{"formula": "GaAlAsSb", "sg": "P3m1", "xc": "DFT (LDA)", "remark": "doubtful: it includes the strain energy of another functional's geometry", "enthalpy of formation [eV atom⁻¹]": -0.17}
{"formula": "ordered Hf0.75Zr0.25Se2", "sg": "C2/m, monoclinic", "xc": "DFT (LDA)", "remark": "doubtful: it includes the strain energy of another functional's geometry", "enthalpy of formation [eV atom⁻¹]": -1.32}
{"formula": "ScInN2", "sg": "P4/mmm", "xc": "DFT-r2SCAN", "enthalpy of formation [eV atom⁻¹]": -1.00}
{"formula": "Nb2CO", "sg": "P-62m", "xc": "MACE-MPA-0 (machine-learned potential)", "enthalpy of formation [eV atom⁻¹]": -0.99}
{"formula": "GeBi2Te4", "sg": "R3m, rhombohedral", "measured": "GeBi2Te4 (R-3m): formation enthalpy = -114 kJ/mol", "xc": "DFT-r2SCAN", "remark": "doubtful: it includes the strain energy of another functional's geometry", "enthalpy of formation [eV atom⁻¹]": -0.17}
{"formula": "Y6GaC2Pb", "sg": "P4/mmm", "xc": "DFT-PBE", "remark": "doubtful: it includes the strain energy of another functional's geometry", "enthalpy of formation [eV atom⁻¹]": -0.58}
{"formula": "orthorhombic ZnSb", "sg": "Pbca, orthorhombic", "measured": "formation enthalpy = -3.6 kcal/mol (298 K)", "xc": "MACE-MPA-0 (machine-learned potential)", "enthalpy of formation [eV atom⁻¹]": -0.02}
{"formula": "ordered Al0.25Ga0.75P", "sg": "P-43m, cubic", "xc": "revPBE", "enthalpy of formation [eV atom⁻¹]": -0.47}
{"formula": "In3Sb2P", "sg": "I-4m2, tetragonal", "xc": "PET-OMat-S (machine-learned potential)", "enthalpy of formation [eV atom⁻¹]": -0.12}
{"formula": "NbWMoS6", "sg": "Cm, monoclinic", "case": "free-standing 2D crystal, 1 layer", "xc": "DFT (LDA)", "remark": "doubtful: it includes the strain energy of another functional's geometry", "enthalpy of formation [eV atom⁻¹]": -1.04}
{"formula": "HfMoN2", "sg": "P-6", "xc": "rSCAN", "remark": "doubtful: it includes the strain energy of another functional's geometry", "enthalpy of formation [eV atom⁻¹]": -1.26}
{"formula": "SeS", "sg": "C2, monoclinic", "xc": "MACE-MPA-0+D3(BJ) (machine-learned potential)", "remark": "doubtful: it relaxed to a cell whose proportions differ from the given one's by over 8%", "enthalpy of formation [eV atom⁻¹]": 0.01}
{"formula": "ZrSnSSe3", "sg": "Cm, monoclinic", "case": "free-standing 2D crystal, 1 layer", "xc": "DFT (LDA)", "remark": "doubtful: it includes the strain energy of another functional's geometry", "enthalpy of formation [eV atom⁻¹]": -0.83}
{"formula": "BiSbI6", "sg": "R3, rhombohedral", "xc": "r2SCAN+rVV10", "remark": "doubtful: it includes the strain energy of another functional's geometry", "enthalpy of formation [eV atom⁻¹]": -0.74}
{"formula": "SnGeSi22", "sg": "P1, triclinic", "xc": "RPBE", "enthalpy of formation [eV atom⁻¹]": 0.03}
{"formula": "GaInO3", "sg": "R-3", "xc": "DFT-r2SCAN", "enthalpy of formation [eV atom⁻¹]": -1.93}
{"formula": "1T-TiSe2", "sg": "P-3m1", "xc": "SevenNet-0 (machine-learned potential)", "remark": "doubtful: it includes the strain energy of another functional's geometry", "enthalpy of formation [eV atom⁻¹]": -1.11}
{"formula": "La2SbBi", "sg": "R-3m, rhombohedral", "xc": "PET-OMat-S (machine-learned potential)", "enthalpy of formation [eV atom⁻¹]": -1.15}
{"formula": "ordered Sc0.8In0.2N", "sg": "R-3m, rhombohedral", "xc": "TPSS", "remark": "doubtful: it includes the strain energy of another functional's geometry", "enthalpy of formation [eV atom⁻¹]": -1.55}
{"formula": "Na2Zn2O3", "sg": "P43212", "xc": "DFT-PBEsol", "enthalpy of formation [eV atom⁻¹]": -1.45}
{"formula": "NbSe2", "sg": "P63/mmc, hexagonal", "xc": "PBE+D3(BJ)", "enthalpy of formation [eV atom⁻¹]": -0.86}
{"formula": "Ti2Sn3Se10", "sg": "C2/m, monoclinic", "xc": "PBE+D3(BJ)", "enthalpy of formation [eV atom⁻¹]": -0.61}
{"formula": "Nb3CN2", "sg": "I4/mmm, tetragonal", "xc": "DFT (LDA)", "remark": "doubtful: it includes the strain energy of another functional's geometry", "enthalpy of formation [eV atom⁻¹]": -1.17}
{"formula": "SrCa3Mg8", "sg": "P3m1", "xc": "PBE+D3(BJ)", "remark": "doubtful: it includes the strain energy of another functional's geometry", "enthalpy of formation [eV atom⁻¹]": -0.10}
{"formula": "TiGeSi", "sg": "Fdd2, orthorhombic", "xc": "DFT (LDA)", "remark": "doubtful: it includes the strain energy of another functional's geometry", "enthalpy of formation [eV atom⁻¹]": -0.57}
{"formula": "ZrTaC2", "sg": "P4/mmm, tetragonal", "xc": "PET-OMAD-S (machine-learned potential)", "enthalpy of formation [eV atom⁻¹]": -0.85}
{"formula": "TiCrC2", "sg": "R-3m", "xc": "DFT (LDA)", "remark": "doubtful: it includes the strain energy of another functional's geometry", "enthalpy of formation [eV atom⁻¹]": -0.45}
{"formula": "Sn3PbSe2S2", "sg": "P4/mmm", "xc": "DFT-r2SCAN", "enthalpy of formation [eV atom⁻¹]": -0.45}
{"formula": "tetragonal perovskite SrZrO3", "measured": "SrZrO3 (Pnma): formation enthalpy = -1778.2 kJ/mol (298 K)", "xc": "r2SCAN+rVV10", "remark": "doubtful: it includes the strain energy of another functional's geometry", "enthalpy of formation [eV atom⁻¹]": -3.69}
{"formula": "Be3LaYAs4", "sg": "P-6m2, hexagonal", "xc": "DFT-PBEsol", "enthalpy of formation [eV atom⁻¹]": -0.50}
{"formula": "Ba3HfO5", "sg": "I4/mcm", "xc": "DFT-PBE", "enthalpy of formation [eV atom⁻¹]": -2.87}
{"formula": "Ag2TaNbO6", "sg": "R3, rhombohedral", "xc": "WC", "enthalpy of formation [eV atom⁻¹]": -2.11}